{"formula": "FeCuP", "sg": "P4/nmm", "xc": "LDA", "density of states N(E) averaged over approximately E_F ± 0.2 eV [states/eV per atom]": 0.459}
{"formula": "In2NAs", "sg": "Pmc21", "xc": "PBEsol", "density of states N(E) averaged over approximately E_F ± 0.2 eV [states/eV per atom]": 0.072}
{"formula": "SrCdSi", "sg": "P63/mmc", "case": "in the SrAgSi lattice", "xc": "HSE06", "density of states N(E) averaged over approximately E_F ± 0.2 eV [states/eV per atom]": 0.234}
{"formula": "SrPdPt2O6", "sg": "Cmmm", "case": "under biaxial strain of +4.5% in the (100) plane", "xc": "SOGGA", "density of states N(E) averaged over approximately E_F ± 0.2 eV [states/eV per atom]": 0.356, "total energy per atom referenced to zero strain [meV atom⁻¹]": 39.61, "mean in-plane stress (negative in compression) [GPa]": 11.20}
{"formula": "YAsTe", "sg": "P4/nmm", "case": "at 1.5 GPa", "xc": "AM05", "density of states N(E) averaged over approximately E_F ± 0.2 eV [states/eV per atom]": 0.339}
{"formula": "YCu2Ga3", "sg": "P6/mmm", "xc": "optB88-vdW", "density of states N(E) averaged over approximately E_F ± 0.2 eV [states/eV per atom]": 0.282}
{"formula": "B2 CoAl", "sg": "Pm-3m", "case": "+4.5% shear strain between [001] and [110]", "xc": "PBEsol", "density of states N(E) averaged over approximately E_F ± 0.2 eV [states/eV per atom]": 0.480, "⟨v_F⟩ [10⁵ m/s]": 3.047, "total energy per atom referenced to zero strain [meV atom⁻¹]": 11.01, "shear component of the stress tensor [GPa]": 6.976}
{"formula": "Mo2IrSi3", "sg": "P4/mmm", "xc": "LDA (VWN)", "density of states N(E) averaged over approximately E_F ± 0.2 eV [states/eV per atom]": 0.618}
{"formula": "NbTi2AlB", "sg": "P4/mmm", "case": "on the lattice of HfTi2AlB", "xc": "HSEsol", "density of states N(E) averaged over approximately E_F ± 0.2 eV [states/eV per atom]": 0.466}
{"formula": "HfIrAu2", "sg": "P4/mmm", "xc": "vdW-DF3-opt2", "density of states N(E) averaged over approximately E_F ± 0.2 eV [states/eV per atom]": 0.727, "⟨v_F⟩ [10⁵ m/s]": 3.263}
{"formula": "NbCr2C2", "sg": "R-3m", "case": "[1-100] axis strained uniaxially by +1.5%", "xc": "LDA", "density of states N(E) averaged over approximately E_F ± 0.2 eV [states/eV per atom]": 0.876, "total energy per atom referenced to zero strain [meV atom⁻¹]": 2.881, "stress along the uniaxial loading direction (positive for tension) [GPa]": 5.774}
{"formula": "Pt3In4", "sg": "R-3m", "case": "in the Rh3In4 lattice", "xc": "LDA", "density of states N(E) averaged over approximately E_F ± 0.2 eV [states/eV per atom]": 0.362}
{"formula": "Ni5SiAs", "sg": "P4/mmm", "case": "[001] axis strained uniaxially by +0.5%", "xc": "LDA", "density of states N(E) averaged over approximately E_F ± 0.2 eV [states/eV per atom]": 0.566}
{"formula": "MnGaSi", "sg": "I4/mmm", "case": "(001) biaxial strain, ε_∥ = +2%, ε_⊥ = 0", "xc": "HISS", "density of states N(E) averaged over approximately E_F ± 0.2 eV [states/eV per atom]": 0.165, "total energy per atom referenced to zero strain [meV atom⁻¹]": 12.77, "mean in-plane stress (negative in compression) [GPa]": 7.533}
{"formula": "MoGe", "sg": "P4/nmm", "xc": "LDA", "density of states N(E) averaged over approximately E_F ± 0.2 eV [states/eV per atom]": 0.312, "⟨v_F⟩ [10⁵ m/s]": 4.583}
{"formula": "Ca2Au4ZnGaIn2", "sg": "C222", "xc": "PBEsol", "density of states N(E) averaged over approximately E_F ± 0.2 eV [states/eV per atom]": 0.461}
{"formula": "ZrNi2Cu", "sg": "I-4m2", "xc": "LDA", "density of states N(E) averaged over approximately E_F ± 0.2 eV [states/eV per atom]": 0.274, "⟨v_F⟩ [10⁵ m/s]": 5.758}
{"formula": "ordered SnSi1.5Ge0.5C2", "sg": "R3m", "xc": "MS-PBEl", "density of states N(E) averaged over approximately E_F ± 0.2 eV [states/eV per atom]": 0.099}
{"formula": "Fe5Al4Si", "sg": "P4/mmm", "case": "-1.5% biaxial strain in the (110) plane", "xc": "optB86b-vdW", "density of states N(E) averaged over approximately E_F ± 0.2 eV [states/eV per atom]": 1.014, "spin polarization around the Fermi energy [%]": -47.85, "maximum local spin moment [μ_B]": 0.706}
{"formula": "RuPt3", "sg": "I4/mmm", "case": "in the RuIr3 lattice", "xc": "PBEsol", "density of states N(E) averaged over approximately E_F ± 0.2 eV [states/eV per atom]": 1.201, "⟨v_F⟩ [10⁵ m/s]": 3.967, "orientationally averaged unscreened plasma frequency [eV]": 6.806, "in-plane Drude plasma frequency [eV]": 7.456, "intraband plasma frequency ω_p (E ∥ c) [eV]": 5.271, "(ρλ)_avg over directions [10⁻¹⁶ Ω m²]": 5.494}
{"formula": "SrYIn4", "sg": "I-4m2", "xc": "LDA", "density of states N(E) averaged over approximately E_F ± 0.2 eV [states/eV per atom]": 0.618}
{"formula": "Ag2SnSb2", "sg": "R-3m", "xc": "PBEsol", "density of states N(E) averaged over approximately E_F ± 0.2 eV [states/eV per atom]": 0.481, "c11 [GPa]": 98.71, "c12 [GPa]": 53.98, "c13 [GPa]": 67.00, "c33 [GPa]": 75.50, "c44 [GPa]": 30.95}
{"formula": "LaCo3Pd2", "sg": "Cmmm", "case": "-2% uniaxial strain along [010]", "xc": "PBEsol", "density of states N(E) averaged over approximately E_F ± 0.2 eV [states/eV per atom]": 1.014, "spin polarization around the Fermi energy [%]": -65.24, "maximum local spin moment [μ_B]": 1.567, "total energy per atom referenced to zero strain [meV atom⁻¹]": 3.424, "stress along the uniaxial loading direction (positive for tension) [GPa]": -3.395}
{"formula": "Mo4GeC2Sb", "sg": "P-6m2", "case": "on the lattice of Nb4GeC2Sb", "xc": "LAK", "density of states N(E) averaged over approximately E_F ± 0.2 eV [states/eV per atom]": 0.578}
{"formula": "BaGeN", "sg": "R-3m", "xc": "r2SCAN", "density of states N(E) averaged over approximately E_F ± 0.2 eV [states/eV per atom]": 1.083}
{"formula": "Ti5WSb2", "sg": "P-4m2", "xc": "r2SCAN", "remark": "doubtful: the average over energy may be far from the value at the Fermi level itself, and can even change the other way", "density of states N(E) averaged over approximately E_F ± 0.2 eV [states/eV per atom]": 1.388}
{"formula": "Ti2PtAgAl2", "sg": "P-6m2", "xc": "r2SCAN", "density of states N(E) averaged over approximately E_F ± 0.2 eV [states/eV per atom]": 0.797, "orientationally averaged unscreened plasma frequency [eV]": 4.292, "in-plane Drude plasma frequency [eV]": 2.842, "intraband plasma frequency ω_p (E ∥ c) [eV]": 6.254, "(ρλ)_avg over directions [10⁻¹⁶ Ω m²]": 10.27, "basal-plane ρλ [10⁻¹⁶ Ω m²]": 21.98}
{"formula": "Zn5AuCu2", "sg": "I4/mmm", "xc": "PBEsol", "density of states N(E) averaged over approximately E_F ± 0.2 eV [states/eV per atom]": 0.234}
{"formula": "CaScRh2", "sg": "P4/mmm", "xc": "HSE03+SOC", "remark": "doubtful", "density of states N(E) averaged over approximately E_F ± 0.2 eV [states/eV per atom]": 0.345, "⟨v_F⟩ [10⁵ m/s]": 6.475}
{"formula": "TiTa2Nb2", "sg": "C2/m", "xc": "optB88-vdW", "density of states N(E) averaged over approximately E_F ± 0.2 eV [states/eV per atom]": 1.580}
{"formula": "SnMoS3Te", "sg": "P3m1", "case": "at 4 GPa", "xc": "LDA", "remark": "doubtful", "density of states N(E) averaged over approximately E_F ± 0.2 eV [states/eV per atom]": 0.357}
{"formula": "Zr2Ti3VO2", "sg": "Imm2", "case": "-3.6% axial strain along [010] at fixed cross-section", "xc": "PBEsol+U", "density of states N(E) averaged over approximately E_F ± 0.2 eV [states/eV per atom]": 0.594}